cubic Y2O3, Zr_Y-Va_O complex, energetically preferred configuration in each charge state | HSEsol (remark: the spin is unsure; not checked against measurements) | relaxation volume (charge -1, Fermi level at the valence band top): 0.2 Å³ | relaxation volume (charge -1, Fermi level at the conduction band bottom): -4.1 Å³ | slope of the formation energy with tensile biaxial strain in the (001) plane (charge -1, Fermi level at the valence band top, minimum over orientations): -9 meV/% | slope of the formation energy with tensile biaxial strain in the (001) plane (charge -1, Fermi level at the valence band top, maximum over orientations): 5 meV/% | slope of the formation energy with tensile strain under uniaxial stress along [110] (charge -1, Fermi level at the valence band top, minimum over orientations): -30 meV/% | slope of the formation energy with tensile strain under uniaxial stress along [110] (charge -1, Fermi level at the valence band top, maximum over orientations): 34 meV/%